Simulation summary

orthorhombic ordered HfW₀.₅Mo₀.₅Si₂ (No. 25); LDA; density of states within about 0.4 eV of the Fermi level 0.465 states/eV per atom
Au; PBE; density of states within about 0.4 eV of the Fermi level 0.291 states/eV per atom; Drude plasma energy (mean over directions) 8.733 eV; resistivity times mean free path, ρλ (mean over directions) 8.685 10⁻¹⁶ Ω m² [measured: plasma energy = 9.06 eV (Drude fit to measured dielectric function)]
monoclinic PdIrCo₂Si₄ (No. 6), m/n superlattice, m = 2, n = 2; PBE; density of states within about 0.4 eV of the Fermi level 0.382 states/eV per atom
YIrAl (Imma); PBE; density of states within about 0.4 eV of the Fermi level 0.636 states/eV per atom
tetragonal CuPd (No. 123), m/n superlattice, m = 3, n = 3; PBE (remark: doubtful); density of states within about 0.4 eV of the Fermi level 0.732 states/eV per atom
orthorhombic RuFe₂ (No. 69); RPBE; density of states within about 0.4 eV of the Fermi level 1.028 states/eV per atom; spin polarisation near the Fermi level 9.28 %; largest spin moment on one atom 2.662 μB
trigonal In₂NAs (No. 156); LAK; density of states within about 0.4 eV of the Fermi level 0.135 states/eV per atom
Ti2Mo2CN (Imm2); revTPSS; density of states within about 0.4 eV of the Fermi level 0.714 states/eV per atom
TaMoSe2S2 (P3m1), 4 + 4 superlattice; SCAN; density of states within about 0.4 eV of the Fermi level 0.340 states/eV per atom
Cu; PBE; density of states within about 0.4 eV of the Fermi level 0.303 states/eV per atom; Drude plasma energy (mean over directions) 8.930 eV; resistivity times mean free path, ρλ (mean over directions) 6.776 10⁻¹⁶ Ω m² [measured: plasma energy = 9.3 eV (optical constants)]
orthorhombic KInOSe (No. 25); PBEsol; density of states within about 0.4 eV of the Fermi level 0.135 states/eV per atom
rock-salt HfN (Fm-3m); r2SCAN; density of states within about 0.4 eV of the Fermi level 0.296 states/eV per atom
orthorhombic Li₂Al₃Ag₃ (No. 47), m/n superlattice, m = 1, n = 1; TPSS; density of states within about 0.4 eV of the Fermi level 0.231 states/eV per atom
Sc2TaNbAuAg (Cm), 2 + 2 superlattice; PBEsol; density of states within about 0.4 eV of the Fermi level 0.750 states/eV per atom
trigonal IrPt (No. 164), m/n superlattice, m = 4, n = 4; SCAN; density of states within about 0.4 eV of the Fermi level 1.293 states/eV per atom
Nb2CN (P-6m2), 4 + 4 superlattice; r2SCAN; density of states within about 0.4 eV of the Fermi level 0.453 states/eV per atom
monoclinic ordered Pb₂CSi₀.₅Ge₀.₅ (No. 6), m/n superlattice, m = 2, n = 2; optB88-vdW; density of states within about 0.4 eV of the Fermi level 0.244 states/eV per atom
trigonal Y₂Ag₂MgSn (No. 156), m/n superlattice, m = 1, n = 1; LDA; density of states within about 0.4 eV of the Fermi level 0.698 states/eV per atom
monoclinic ordered CoNiSi₀.₅Ge₁.₅ (No. 6), m/n superlattice, m = 1, n = 1; PBEsol; density of states within about 0.4 eV of the Fermi level 0.396 states/eV per atom
tetragonal ordered Hf₀.₅Ti₀.₅VCN (No. 123), m/n superlattice, m = 1, n = 1; PW91; density of states within about 0.4 eV of the Fermi level 0.568 states/eV per atom
orthorhombic WGeSi (No. 65); PBEsol; density of states within about 0.4 eV of the Fermi level 0.212 states/eV per atom
1T-TiSe₂; LDA; density of states within about 0.4 eV of the Fermi level 0.343 states/eV per atom
Pt2GeSi (Pmc21); revPBE; density of states within about 0.4 eV of the Fermi level 0.252 states/eV per atom
hexagonal Cu₆GaSn (No. 187), m/n superlattice, m = 1, n = 1; PBE; density of states within about 0.4 eV of the Fermi level 0.309 states/eV per atom